Within LDA, a neutral As vacancy (site 3 of 4) in ordered Ga0.875Al0.125P0.5As0.5 (R3m) (48-atom supercell) (remark: doubtful) is found to have a calculated largest Eg near the Fermi energy of 0.267 eV. Within BEEF-vdW, the (100) surface of PdAl3 (Pnma) (10.1 Å film) (remark: doubtful: the cells may differ in a second way, such as a distortion that only some of them made, so their differences needn't come from the stated change) is found to have a work function Φ of 4.6 eV. Within rVV10, a neutral S vacancy (next to 3 Pt) in IrPt2S6 (iridium platinum sulfide) (C2/m) (27-atom supercell) is found to have a N(E) within ~0.4 eV of EF of 0.455 states/eV per atom. Within HSE06, a neutral Ge-on-Mn antisite defect in CaCoMnGe2 (calcium cobalt manganese germanide) (I-4m2) (pure-element reservoirs, 25-atom supercell) (remark: doubtful: it includes the strain energy of another functional's geometry) is found to have a formation energy E_f of 0.4 eV. Within PBEsol, Sn3Ge4 (tin germanide) (C2/m) is found to have a N(E) within ~0.4 eV of EF of 0.080 states/eV per atom. Within PBEsol, a slab model of the (001) surface of calcium peroxide (approximately 14 Å thick, with Sr on the outermost Ca sites) is found to have a calculated Eg of 1.7 eV. Fe2Pd5Pt (I4/mmm) was studied in PBEsol, where its theoretical density equals 12.40 g/cc, its mean distance to the closest neighbouring atom equals 2.703 Å, its unit-cell edge length a equals 5.405 Å, its length of lattice vector c equals 7.687 Å, its average bond length from Pd to its 12 closest atoms equals 2.708 Å and its average bond length from Pt to its 12 closest atoms equals 2.708 Å. Within HSE06, a neutral Sn-on-In antisite defect (site 2 of 4) in ordered In4.5Ga0.5Sn (P4/mmm) (pure-element reservoirs, 24-atom supercell) (remark: doubtful: it includes the strain energy of another functional's geometry) is found to have a formation energy E_f of 0.1 eV. The (001) surface of perovskite CrInO3 (10.3 Å thick layer) was studied in r2SCAN+rVV10 (remark: not the ground state), where its highest spin magnetic moment among all atomic sites equals 2.544 μB. Within SOGGA, a vanadium atom occupying a Hf lattice site in ScHf2N3 (scandium hafnium nitride) (P-3m1) (substituted fraction x = 1/8) is found to have a N(E) within ~0.4 eV of EF of 0.277 states/eV per atom, a spin polarization near EF of -1.10 %, a total spin moment per cell of 1.414 μB and a highest spin magnetic moment among all atomic sites of 1.401 μB. Within r2SCAN, MnPdP (P4/nmm) is found to have a net magnetic moment μ of 0.7 μB/atom. A Sb atom occupying a S lattice site (site 4 of 4) in ordered Cd0.8Hg0.2S0.8Se0.2 (P1) (substituted fraction x = 1/16) was studied in LDA (remark: doubtful: the moment doesn't fit the electron count, so bands are partly filled on this k-mesh), where its total spin moment per cell equals 0.521 μB and its highest spin magnetic moment among all atomic sites equals 0.189 μB. Ga9Au2Cu10Mg3Ca6 (C222) (dopants on nearby sites) was studied in HSE12s, where its N(E) within ~0.4 eV of EF equals 0.379 states/eV per atom. Within HSE06, a Zn atom occupying a Sn lattice site in Mg9GaSn2 intermetallic (P4/mmm) (substituted fraction x = 1/8) (remark: doubtful: it includes the strain energy of another functional's geometry) is found to have a ΔE_sub of 0.7 eV. Within PBEsol, a neutral vanadium-on-Ti antisite defect (site 3 of 3) in VTi3C2P2 (P3m1) (pure-element reservoirs, 32-atom supercell) is found to have a formation energy E_f of 0.6 eV. Within PBEsol, the (101) surface of V2MoRu3 intermetallic (P4/mmm) (11.1 Å thick layer) is found to have a mean distance to the closest neighbouring atom of 2.476 Å, an extent of the slab's atomic coordinates along the surface normal of 10.33 Å and a minimum nearest-neighbour distance of 2.335 Å. Within PBEsol, the (001) surface of TiMnO4 (P2/c) (4.9 Å film) (remark: not the ground state) is found to have a surface energy per unit area of 1.2 J/m². A neutral Sr vacancy in Sr2FeAlO6 (P4/mmm) (40-atom cell) was studied in optB88-vdW (remark: doubtful), where its total spin moment per cell equals 14.87 μB. A neutral Al-on-Ti antisite in Zr2TiAl3 (P63/mmc) (36-atom cell) was studied in r2SCAN+SOC, where its N(E) within ~0.4 eV of EF equals 0.727 states/eV per atom. SnPb4Se2Te3 (Imm2) was studied in r2SCAN, where its volume per atom equals 32 Å3/atom. Within MS0, Hg3Pb3SeTe4S (Cm) (remark: doubtful: it includes the strain energy of another functional's geometry) is found to have a formation energy from the elements of -0.2 eV/atom. Within r2SCAN, a neutral Hf vacancy (site 2 of 2) in ZnHf4C2Sb (P-6m2) (32-atom supercell) is found to have a N(E) within ~0.4 eV of EF of 0.435 states/eV per atom. The (11-20) surface of LaPdAs (lanthanum palladium arsenide) (P63/mmc) (8.7 Å thick layer) was studied in HSE06, where its calculated Eg^dir equals 0.787 eV. Within HSE06, the (11-20) surface of ordered AlP0.5As0.5 (P-6m2) (9.1 Å thick layer) (remark: doubtful: this k-mesh is coarse for a metal) is found to have an EA of 3.9 eV.